r2SCAN predicts that the (001) surface of Ti2NbRh2Au2 (I4/mmm) has a WF of 4.30 eV.
r2SCAN+rVV10 predicts that a (0001)-oriented Hf6C5As2 surface (R-3m) has a WF of 5.71 eV.
r2SCAN predicts that a (102)-oriented AlCuTm2 surface (P4/mmm) has a WF of 3.55 eV.
r2SCAN gives a (11-22)-oriented Be4Cu6ThY surface (P6/mmm) a WF of 3.66 eV.
r2SCAN gives a (105)-oriented Sn2PtCa surface (Immm) a WF of 3.98 eV.
PBEsol gives a (01-18)-oriented Ta2CaNaN4 surface (R-3m) a WF of 2.53 eV.
r2SCAN gives a (110)-oriented BeCo2W surface (Fm-3m) a WF of 4.80 eV.
r2SCAN gives a (0001)-oriented Zr5C4O surface (R-3m) a WF of 4.02 eV.
r2SCAN gives a (121)-oriented AlMnTi surface (Imma) a WF of 4.22 eV.
r2SCAN gives a (001)-oriented Au2Rh2Ti3 surface (I4/mmm) a WF of 4.15 eV.
r2SCAN predicts that a (01-12)-oriented Ac3O4 surface (P-3m1) has a WF of 2.17 eV.
r2SCAN predicts that a (10-13)-oriented Mo2GeC surface (P63/mmc) has a WF of 4.60 eV.